Calculated properties

BiTiS2 (P63/mmc, no. 194) / DFT (r2SCAN) / E_form -1.09 eV/atom
YPd2Ga2 (I4/mmm, no. 139) / DFT (r2SCAN) / average volume per atom 18.2 Å³ per atom
CuPS4 (C2/c) / r²SCAN+rVV10 / average volume per atom 24.1 Å³ per atom
CsRbSr2F6 (R3, no. 146) / DFT (r2SCAN) / magnetic moment 0.00 μB per atom
Cu2AlS2Cl (I-4m2) / r²SCAN+rVV10 / rigidity modulus 26 GPa / Young's modulus E 70 GPa
LiHfIr2H6 (Fm-3m, no. 225) / DFT (r2SCAN) / average volume per atom 8.7 Å³ per atom
Sc2Zr2As3S (P4/mmm) / DFT (r2SCAN) / magnetic moment 0.00 μB per atom
BaLuO(BO3) (P-6, no. 174) / DFT (r2SCAN) / E_form -3.26 eV/atom
PaIr (Cmcm, no. 63) / DFT (r2SCAN) / magnetic moment 0.00 μB per atom
MnPdGa (P63/mmc) / DFT (r2SCAN) / density 8.48 g/cm3 / formation energy with respect to competing phases 17 meV/atom / cohesive energy 3.88 eV/atom / N(EF) 0.33 per eV per atom
Cu2Cr5Se8 (Pm, no. 6) / r²SCAN+rVV10 / density 5.86 g/cm3 / cohesive energy 3.92 eV/atom / N(EF) 0.194 per eV per atom
LiSn2As2 (R-3m, no. 166) / DFT (r2SCAN) / average volume per atom 23.8 Å³ per atom
two-layer pseudowollastonite (CaSiO3) / DFT (r2SCAN) / density 2.92 g/cm3 / formation energy with respect to competing phases 17 meV/atom / cohesive energy 6.31 eV/atom [measured: density = 2.9 g/cm³ (pseudowollastonite)]
CuWO3F2 (Cc) / DFT (r2SCAN) / density 6.23 g/cm3 / formation energy with respect to competing phases 29 meV/atom / cohesive energy 5.26 eV/atom
K2NbBr4F2 (C2/m, no. 12) / r²SCAN+rVV10 / E_form -2.12 eV/atom
Sr5CaPb3 (P4/nmm, no. 129) / DFT (r2SCAN) / E_form -0.69 eV/atom